At the r²SCAN level, titanium sesquisulfide in C2/m (no spin) shows a shear modulus of 60.7 GPa and a Young's modulus of 148 GPa. According to diffusion Monte Carlo on cohesion (with LDA's fixed nodes, against r2SCAN), zinc-blende aluminium phosphide in F-43m has a correction by diffusion Monte Carlo to the cohesive energy of -0.04 eV per atom. According to r2SCAN+U, SrCoF<sub>5</sub> in P2<sub>1</sub>/c has an energy of formation of -3.07 eV per atom. According to r²SCAN, stannite Cu<sub>2</sub>ZnSiTe<sub>4</sub> has a bulk modulus of 57 GPa. At the r²SCAN level, MgMoN2 in R-3m shows a net moment of 0.00 μB per atom. According to r²SCAN, Co<sub>3</sub>Ga<sub>2</sub>Ge<sub>2</sub> in Immm has an energy of formation of -0.09 eV per atom. At the HSE06 level, Sr<sub>3</sub>P<sub>6</sub>O<sub>6</sub>N<sub>8</sub> in P-3 shows a calculated band gap of 6.01 eV. According to r²SCAN, the (111) FePd<sub>6</sub>Bi surface in Fm-3m has a surface energy of 1.24 J/m². At the r²SCAN level, TiMo<sub>3</sub>B<sub>4</sub> in Amm2 shows a density of 7.67 g/cm³, an energy above competing phases of 5 meV/atom, a cohesive energy of 6.48 eV/atom and a states at Fermi level of 0.45 per eV per atom. At the r²SCAN level, the (100) B20 manganese monogermanide surface shows a surface energy of 1.01 J/m². According to r²SCAN, the (0001) Nd<sub>10</sub>In<sub>3</sub>Te<sub>3</sub> surface in P-62m has a surface energy of 0.66 J/m². According to r²SCAN, antiperovskite Fe<sub>3</sub>PtN has a bulk modulus of 218 GPa. At the r²SCAN level, orthorhombic lanthanum gallium oxide shows an energy of formation of -2.97 eV per atom. At the r²SCAN level, the (111) Ni<sub>2</sub>GaAs surface in P2<sub>1</sub>/c (no spin) shows a surface energy of 1.18 J/m². According to r2SCAN+U, MnAs<sub>2</sub>O<sub>4</sub> in P4<sub>2</sub>/mbc has a net moment of 0.00 μB per atom. According to r²SCAN, Sc<sub>2</sub>MgO in R-3m has a shear modulus of 42.3 GPa and a Young's modulus of 108 GPa. According to r²SCAN, Ba<sub>6</sub>Ga<sub>5</sub>N in R-3c has a net moment of 0.00 μB per atom. At the r²SCAN level, Hf<sub>3</sub>MoZn<sub>2</sub> in Cmmm shows a density of 11.72 g/cm³, an energy above competing phases of 3 meV/atom, a cohesive energy of 4.87 eV/atom and a states at Fermi level of 0.76 per eV per atom. At the r²SCAN level, Ti<sub>3</sub>MnB<sub>4</sub> in Pm shows a density of 5.00 g/cm³, an energy above competing phases of 100 meV/atom, a cohesive energy of 6.04 eV/atom and a states at Fermi level of 0.30 per eV per atom. At the AFQMC on cohesion (with the RPA's size correction) level, LiMgAs in P4/nmm shows a cohesive energy by AFQMC of 2.80 eV per atom and a share of the cohesive energy that comes from correlation of 42 %. At the r²SCAN level, Na<sub>4</sub>TeO<sub>5</sub> in P-1 shows a bulk modulus of 66 GPa. According to AFQMC on cohesion (against r2SCAN+rVV10), MgSb<sub>2</sub>Te<sub>4</sub> in R-3m has a correction by AFQMC to the cohesive energy of -0.10 eV per atom. According to r2SCAN+rVV10, Na<sub>2</sub>MgCl<sub>4</sub> in Pbam has an energy of formation of -2.18 eV per atom. At the r²SCAN level, K<sub>2</sub>GeTeO<sub>6</sub> in Imma shows a net moment of 0.00 μB per atom.